At the LAK on r²SCAN geometries level, an O atom (bonded to 1 Ga and 2 Zn at 1.79 to 1.97 Å) (the lower in coupling of 2 such) in In-Ga-Zn oxide (amorphous, 1:3:6 metal atomic ratio) (undefected host, quenched structure no. 2) (remark: such values missed their lab check; a learned potential made the glass) shows a nuclear quadrupole coupling constant C_Q of ¹⁷O of -4.83 MHz.

According to LAK on r²SCAN geometries, an O atom (bonded to 1 In and 2 Zn; 1.63 Å from the defect) at interstitial H (charge -1; as a hydroxyl; nearest metals Zn at 2.4 Å, Zn at 2.5 Å, In at 2.6 Å, Zn at 2.7 Å and In at 2.9 Å) in a-InZnO (In:Zn = 1:5) (remark: such values missed their lab check; a learned potential made the glass; it may ionize in a larger cell; metals trap two of the electrons, and in HSE06 such forms are almost never as stable as charge +1) has a nuclear quadrupole coupling constant C_Q of ¹⁷O of 3.66 MHz.

According to r²SCAN, an O atom (bonded to 3 In and 1 Ga at 1.87 to 2.38 Å) in amorphous InGaZnO4 of low density (4.75 g/cm³) (defect-free, quenched sample 4) (remark: such values missed their lab check; a learned potential made the glass) has a nuclear quadrupole coupling constant C_Q of ¹⁷O of -2.68 MHz and an EFG asymmetry parameter η of 0.62.

According to LAK on r²SCAN geometries, an O atom (bonded to 4 In at 2.08 to 2.23 Å) in amorphous-phase In2O3 (undefected host, quenched structure no. 1) (remark: such values missed their lab check; a learned potential made the glass) has a nuclear quadrupole coupling constant C_Q of ¹⁷O of -2.65 MHz.

According to LAK on r²SCAN geometries, an O atom (bonded to 1 Ga and 3 Zn; to 2 In and 2 Zn without the defect; 3.76 Å from the defect) at interstitial H (charge -1; as a hydroxyl; nearest metals In at 2.5 Å, In at 2.6 Å, In at 2.8 Å, Zn at 2.8 Å and Ga at 3.0 Å) in In-Ga-Zn oxide (amorphous, 1:1:2 metal atomic ratio) (remark: such values missed their lab check; a learned potential made the glass; metals trap two of the electrons, and in HSE06 such forms are almost never as stable as charge +1; includes a lasting rearrangement of the glass) has a nuclear quadrupole coupling constant C_Q of ¹⁷O of -2.57 MHz.

According to r²SCAN, an O atom (bonded to 3 In and 1 Ga; 3.95 Å from the defect) at interstitial H (charge -1; as H on metal; nearest metals In at 1.8 Å, In at 1.9 Å, Ga at 3.1 Å, In at 3.2 Å and In at 3.4 Å) in a-InGaO (In:Ga = 3:1) (remark: such values missed their lab check; a learned potential made the glass; usually not the lowest form at this charge; includes a lasting rearrangement of the glass) has a nuclear quadrupole coupling constant C_Q of ¹⁷O of 2.70 MHz and an EFG asymmetry parameter η of 0.74.

According to LAK on r²SCAN geometries, an O atom (bonded to 2 In and 2 Zn at 2.04 to 2.16 Å) in amorphous In-Zn oxide (In:Zn = 1:3) (defect-free, quenched sample 3) (remark: such values missed their lab check; a learned potential made the glass) has a nuclear quadrupole coupling constant C_Q of ¹⁷O of 2.06 MHz.

According to r²SCAN with semicore states, an O atom (bonded to 2 In and 1 Zn at 1.91 to 2.03 Å) in amorphous In-Ga-Zn oxide (In:Ga:Zn = 3:1:1) (defect-free, quenched sample 1) (remark: such values missed their lab check; a learned potential made the glass) has a nuclear quadrupole coupling constant C_Q of ¹⁷O of 4.04 MHz.

At the LAK on r²SCAN geometries level, an O atom (bonded to 2 In, 1 Ga and 1 Zn; 3.74 Å from the defect) at interstitial H (charge -1; as H on metal; nearest metals In at 1.8 Å, In at 2.5 Å, In at 2.9 Å, Zn at 3.3 Å and Zn at 3.5 Å) in In-Ga-Zn oxide (amorphous, 4:1:1 metal atomic ratio) (remark: such values missed their lab check; a learned potential made the glass; usually not the lowest form at this charge; includes a lasting rearrangement of the glass) shows a nuclear quadrupole coupling constant C_Q of ¹⁷O of -2.02 MHz.

According to r²SCAN with semicore states, an O atom (bonded to 1 In and 2 Ga at 1.85 to 2.10 Å) (the higher in coupling of 2 such) in In-Ga-Zn oxide (amorphous, 1:2:1 metal atomic ratio) (undefected host, quenched structure no. 2) (remark: such values missed their lab check; a learned potential made the glass) has a nuclear quadrupole coupling constant C_Q of ¹⁷O of 5.21 MHz.

According to r²SCAN, an O atom (bonded to 3 In and 1 Zn; 3.10 Å from the defect) at an O vacancy holding one H (charge -1; as H on metal; the missing O was bonded to 1 In, 1 Ga and 2 Zn; nearest metals Zn at 1.6 Å, In at 2.0 Å, In at 2.2 Å, Zn at 2.3 Å and Ga at 3.0 Å) in amorphous In-Ga-Zn oxide (In:Ga:Zn = 4:2:3) (remark: such values missed their lab check; a learned potential made the glass; it may ionize in a larger cell; metals trap two of the electrons, and in HSE06 such forms are almost never as stable as charge +1) has a nuclear quadrupole coupling constant C_Q of ¹⁷O of 2.73 MHz and an EFG asymmetry parameter η of 0.57.

At the LAK on r²SCAN geometries level, an O atom (bonded to 2 In and 1 Ga at 1.83 to 2.14 Å) in In-Ga-Zn oxide (amorphous, 2:2:1 metal atomic ratio) (undefected host, quenched structure no. 5) (remark: such values missed their lab check; a learned potential made the glass; the sign means little, as η is near 1) shows a nuclear quadrupole coupling constant C_Q of ¹⁷O of 4.79 MHz.

According to r²SCAN with semicore states, an O atom (bonded to 3 In and 1 Zn at 1.93 to 2.36 Å) in amorphous In-Ga-Zn oxide (In:Ga:Zn = 3:1:2) (defect-free, quenched sample 7) (remark: such values missed their lab check; a learned potential made the glass) has a nuclear quadrupole coupling constant C_Q of ¹⁷O of 3.31 MHz.

According to HSE06 on r²SCAN geometries, an O atom (bonded to 2 In and 1 Zn; 3.70 Å from the defect) at an O vacancy holding two H (charge +2; as one H on metal and a hydroxyl; the missing O was bonded to 3 In and 1 Zn; nearest metals Zn at 1.8 Å, In at 2.1 Å, In at 2.4 Å, In at 2.4 Å and Ga at 3.8 Å) in In-Ga-Zn oxide (amorphous, 2:1:1 metal atomic ratio) (remark: such values missed their lab check; a learned potential made the glass) has a nuclear quadrupole coupling constant C_Q of ¹⁷O of 2.95 MHz.

According to r²SCAN, an O atom (bonded to 3 In and 1 Zn; 2.59 Å from the defect) at interstitial H (charge -1; as H on metal; nearest metals Zn at 1.6 Å, In at 1.9 Å, Zn at 2.4 Å, Zn at 2.7 Å and In at 2.8 Å) in a-InZnO (In:Zn = 1:1) (remark: such values missed their lab check; a learned potential made the glass; usually not the lowest form at this charge) has a nuclear quadrupole coupling constant C_Q of ¹⁷O of 2.27 MHz and an EFG asymmetry parameter η of 0.49.

According to r²SCAN, an O atom (bonded to 2 Ga and 1 Zn; 1.95 Å from the defect) at interstitial H (charge -1; as a hydroxyl; nearest metals Zn at 2.5 Å, Zn at 2.7 Å, Zn at 2.8 Å, Ga at 2.9 Å and Ga at 3.0 Å) in amorphous Ga-Zn oxide (Ga:Zn = 1:2) (remark: such values missed their lab check; a learned potential made the glass; it may ionize in a larger cell; metals trap two of the electrons, and in HSE06 such forms are almost never as stable as charge +1) has a nuclear quadrupole coupling constant C_Q of ¹⁷O of 3.55 MHz and an EFG asymmetry parameter η of 0.22.

At the HSE06 on r²SCAN geometries level, an O atom (bonded to 2 In and 2 Zn; 3.09 Å from the defect) at interstitial H (charge -1; as a hydroxyl; nearest metals Zn at 2.3 Å, In at 2.6 Å, Ga at 2.7 Å, In at 2.8 Å and Ga at 2.8 Å) in In-Ga-Zn oxide (amorphous, 1:1:4 metal atomic ratio) (remark: such values missed their lab check; a learned potential made the glass; it may ionize in a larger cell; metals trap two of the electrons, and in HSE06 such forms are almost never as stable as charge +1) shows a nuclear quadrupole coupling constant C_Q of ¹⁷O of 2.38 MHz.

According to HSE06 on r²SCAN geometries, an O atom (bonded to 2 In and 1 Ga; 2.19 Å from the defect) at an O vacancy holding one H (charge -1; as H on metal; the missing O was bonded to 4 In; nearest metals In at 2.0 Å, In at 2.1 Å, In at 2.2 Å, In at 2.8 Å and Ga at 3.3 Å) in a-InGaO (In:Ga = 1:2) (remark: such values missed their lab check; a learned potential made the glass; metals trap two of the electrons, and in HSE06 such forms are almost never as stable as charge +1) has a nuclear quadrupole coupling constant C_Q of ¹⁷O of 5.56 MHz.

At the HSE06 on r²SCAN geometries level, an O atom (bonded to 2 In and 2 Ga; 3.66 Å from the defect) at an O vacancy holding one H (charge +1; as H on metal; the missing O was bonded to 3 In and 1 Ga; nearest metals In at 2.1 Å, Ga at 2.1 Å, In at 2.4 Å, In at 2.6 Å and In at 3.3 Å) in amorphous In-Ga oxide (In:Ga = 2:1) (remark: such values missed their lab check; a learned potential made the glass) shows a nuclear quadrupole coupling constant C_Q of ¹⁷O of -2.08 MHz.

According to LAK on r²SCAN geometries, an O atom (bonded to 2 Ga and 1 Zn at 1.85 to 1.99 Å) in a-GaZnO (Ga:Zn = 5:1) (undefected host, quenched structure no. 1) (remark: such values missed their lab check; a learned potential made the glass) has a nuclear quadrupole coupling constant C_Q of ¹⁷O of 2.77 MHz.

According to r²SCAN with semicore states, an O atom (bonded to 4 In at 2.16 to 2.23 Å) (the lower in coupling of 2 such) in In-Ga-Zn oxide (amorphous, 10:1:1 metal atomic ratio) (undefected host, quenched structure no. 2) (remark: such values missed their lab check; a learned potential made the glass; the sign means little, as η is near 1) has a nuclear quadrupole coupling constant C_Q of ¹⁷O of -1.04 MHz.

According to HSE06 on r²SCAN geometries, an O atom (bonded to 4 Ga; 2.77 Å from the defect) at interstitial H (charge -1; as a hydroxyl; nearest metals Ga at 2.5 Å, Ga at 2.5 Å, Ga at 2.6 Å, Ga at 2.7 Å and Ga at 2.7 Å) in amorphous-phase Ga2O3 (remark: such values missed their lab check; a learned potential made the glass; metals trap two of the electrons, and in HSE06 such forms are almost never as stable as charge +1; includes a lasting rearrangement of the glass) has a nuclear quadrupole coupling constant C_Q of ¹⁷O of -4.36 MHz.